DFT results

CdSiTeO6 in P312; HSE06; calculated min. direct gap: 4.90 eV; mass density: 5.89 g/cm^3; energy above the lowest-energy combination of other phases: 25 meV per atom
PbGe5Te6 in Cm; r²SCAN+rVV10; calculated min. direct gap: 0.94 eV